First-principles data

monoclinic CaSmNiFeO6 (No. 7) / r²SCAN+U / ρ_calc: 6.13 g/cm^3 / decomposition energy ΔE_d (compound minus competing phases): -2 meV/atom
VGaSi2 (P4/nmm) / r2SCAN / ρ_calc: 5.38 g/cm^3 / decomposition energy ΔE_d (compound minus competing phases): 193 meV/atom / cohesive energy of the solid: 4.37 eV/atom / DOS at the Fermi level: 0.39 per eV per atom
Cu2HfO5 (C2/m) / r2SCAN / ρ_calc: 5.54 g/cm^3 / decomposition energy ΔE_d (compound minus competing phases): 224 meV/atom / cohesive energy of the solid: 5.14 eV/atom
monoclinic GeBN2Cl (No. 4) / r²SCAN+rVV10 / ρ_calc: 3.23 g/cm^3 / decomposition energy ΔE_d (compound minus competing phases): 55 meV/atom / cohesive energy of the solid: 5.13 eV/atom